Simulation summary

compound  system  theory  remark  result
Cu(111) (clean surface)  inhibitor layer of butanoic acid (bound by nPrCOOH → C4H7O2* + ½ H2), 1.48 nm² cell  r2SCAN+rVV10  this method missed its lab check on layers' densities and losses  incremental reaction energy per molecule from 4 to 4.7 molecules per nm² -1.08 eV; incremental reaction energy per molecule from 4.7 to 5.4 molecules per nm² -1.15 eV; incremental reaction energy per molecule from 5.4 to 6.1 molecules per nm² -0.45 eV; incremental reaction energy per molecule from 6.1 to 6.7 molecules per nm² 0.44 eV
Si(100)-(2×1), with one H on each dimer atom  ordered monolayer of the alkyne C12H5F17 (Si-H* + R-C≡CH → Si-CH=CHR*, R = 1H,1H,2H,2H-perfluorodecyl)  BEEF-vdW on rev-vdW-DF2 geometries  not checked against measurements; a small difference, which magnifies errors  ΔE_rxn per additional molecule for a coverage change from 2.26 to 3.38 nm⁻² (exothermic if negative) -2.7 eV